Simulation summary

formula & space group & method & nearest neighbours (Pb–O) [Å] & nearest neighbours (Ac–O) [Å] & nearest neighbours (Ac–I) [Å] \\
\hline
PbAcO$_{2}$I & P2$_{1}$/m & r²SCAN+rVV10 & 2.31 & 2.42 & 3.50 \\